First-principles data

## Fm-3m Co2MnSi(111) on P-3m1 MgBr2(0001)
r2SCAN+rVV10 results
closest atomic contact across the interface: 3.78 Å

## MoN(10−10) (δ-MoN type) with an Os(0001) overlayer
r2SCAN+rVV10 results
work of separation (WoS): 3.62 J/m^2
metal–substrate work of adhesion Wa (not exceeding 2σ_metal): 3.62 J/m^2
contact angle (CA): 90.3 degrees
interface distance d_int: 1.88 Å

## junction between K0.5Na0.5Ta0.5Sb0.5O3 and PbTiO3 on KNb0.5Sb0.5O3(001)
a dielectric-dependent hybrid + SOC results
VBO (K0.5Na0.5Ta0.5Sb0.5O3 − PbTiO3): -1.58 eV
calculated energy gap of K0.5Na0.5Ta0.5Sb0.5O3: 5.19 eV
calculated energy gap of PbTiO3: 2.38 eV

## Zr8Te (P-6m2, no. 187)
DFT (r2SCAN) results
largest atomic magnetic moment: 0.24 Bohr magnetons
net magnetization: 0.07 T
unsigned degree of spin polarisation at EF: 12 %
energy of the lowest non-ferromagnetic order relative to the ferromagnetic state: 5 meV per magnetic atom

## Fm-3m Al(110) on F-43m CuI(110)
r2SCAN+rVV10 results
closest atomic contact across the interface: 2.39 Å
interface dipole (ID): -0.537 eV

## PtCoO2(11-20) contact to ZnSb2O6(100)
r2SCAN+rVV10 with HSE06 band edges results
remark: this method failed a lab check: a barrier's change between two metals on one substrate
barrier height ΦBn: 0.321 eV
barrier height ΦBp: 2.49 eV

## BeAl2O4(100) (olivine type) with a TiAl(101) overlayer
r2SCAN+rVV10 results
remark: this method failed a lab check: a work of adhesion's change between two substrates
work of separation (WoS): 1.72 J/m^2
metal–substrate work of adhesion Wa (not exceeding 2σ_metal): 1.72 J/m^2
contact angle (CA): 99.1 degrees

## LiPb(11-20)/LiBr(100), coincidence cell 2
r2SCAN+rVV10 results
closest atomic contact across the interface: 3.14 Å
interface dipole (ID): 0.424 eV

## YSi(010)/Co2MnSi(110)
r2SCAN+rVV10 results
work of interfacial separation: 2.37 J/m^2
closest atomic contact across the interface: 2.62 Å
contact potential difference Φ(YSi) − Φ(Co2MnSi): -2.35 eV

## BaF2(110)/KN3(001)
r2SCAN+rVV10 results
work of interfacial separation: 0.235 J/m^2
closest atomic contact across the interface: 2.74 Å
interface dipole (ID): 0.0245 eV

## Cd9O2S7 (P-4m2, no. 115), start: r²SCAN
G0W0 from r2SCAN results
lowest direct r2SCAN+G0W0 bandgap: 1.67 eV
direct QP gap minus fundamental QP gap (G_0W_0 from r2SCAN): 0.00 eV

## Al2Si3C4O (Cmc21, no. 36)
r2SCAN+rVV10 results
atomic volume: 10.6 Å³ per atom

## V2SiO4 (Fd-3m, no. 227)
DFT (r2SCAN) results
bulk modulus: 207 GPa

## CdCl2(0001)/ThO2(111), coincidence cell 2
r2SCAN+rVV10 results
work of interfacial separation: 0.255 J/m^2
closest atomic contact across the interface: 3.06 Å
interface dipole (ID): -0.0521 eV

## TaWGaC (P63mc, no. 186)
DFT (r2SCAN) results
ρ_calc: 13.50 g/cm^3
energy relative to the most stable decomposition products: 129 meV per atom
atomization energy per atom: 6.84 eV/atom
total density of states (TDOS) at EF: 0.42 per eV per atom

## Si0.25Ge0.75/Si on Si(110)
HSE06 + SOC results
CBO (Si − Si0.25Ge0.75): -0.117 eV
VBO (Si0.25Ge0.75 − Si): 0.812 eV
calculated energy gap of Si0.25Ge0.75: 0.428 eV
calculated energy gap of Si: 1.12 eV

## Xe(110)/Ag2O3(010) heterojunction
r2SCAN+rVV10 with HSE06 band edges results
VBO (Xe − Ag2O3): -1.10 eV
CBO (Xe − Ag2O3): 4.17 eV

## NaCl(110)/AgAlO2(10-10)
r2SCAN+rVV10 results
work of interfacial separation: 0.376 J/m^2
closest atomic contact across the interface: 2.34 Å
interface dipole (ID): -1.28 eV

## Ti-terminated Ti3SiC2(0001) (312 MAX type) with a NiAl(110) overlayer
r2SCAN+rVV10 results
work of separation (WoS): 4.10 J/m^2
metal–substrate work of adhesion Wa (not exceeding 2σ_metal): 4.00 J/m^2
contact angle (CA): 0 degrees
interface distance d_int: 2.30 Å

## a-ZrO2 with a MnRu overlayer
DFT (r2SCAN) results
remark: a learned potential made the glass; this method failed a lab check: effective work function on HfO₂
effective metal work function: 4.40 eV

## In(101)/BAs(111)A, coincidence cell 2
r2SCAN+rVV10 results
remark: this method failed a lab check: work of separation
work of interfacial separation: 1.96 J/m^2

## Cu(110) contact to ZnSnF6(01-12)
r2SCAN+rVV10 with HSE06 band edges results
remark: this method failed a lab check: a barrier's change between two metals on one substrate
barrier height ΦBn: 0.151 eV
barrier height ΦBp: 6.17 eV

## CdAs2 (I4122, no. 98)
hybrid DFT (HSE06) results
hole Fermi surface complexity factor (HSE06): 1.1
mh* in the lightest direction (HSE06): 0.31 m_e
largest principal hole effective mass (HSE06): 0.69 m_e
HSE06 minimum direct VB1–VB2 splitting near the VBM: 0.40 eV
assured HSE06 complexity factor for holes: 1.0
assured hole density-of-states effective mass (HSE06): 0.25 m_e

## junction between InGaAs (56.25% In) and In0.0625Al0.625Ga0.3125As0.6875Sb0.3125 on In0.375Al0.625As(001)
HSE06 + SOC results
CBO (In0.0625Al0.625Ga0.3125As0.6875Sb0.3125 − In0.5625Ga0.4375As): 0.935 eV
VBO (In0.5625Ga0.4375As − In0.0625Al0.625Ga0.3125As0.6875Sb0.3125): 0.0683 eV
calculated energy gap of In0.5625Ga0.4375As: 0.625 eV
calculated energy gap of In0.0625Al0.625Ga0.3125As0.6875Sb0.3125: 1.63 eV